Computed values

Formula  Symmetry  Case  Method  Remark  Electronic density of states near the Fermi level (within about 0.2 eV) [states/eV per atom]  Spin polarization near EF [%]  Maximum local spin moment [μ_B]
FeNi2(10-10) surface  P-62m, no. 189  5.9 Å thin film  hybrid DFT (HSE06)  doubtful: the cells may be in different spin or electronic states, so their differences needn't come from the stated change  0.296  -26.46  3.320
CoPdCuSn(11-20) surface  P3m1, no. 156  5.8 Å thin film  DFT (PBEsol)  -  0.947  -48.35  1.720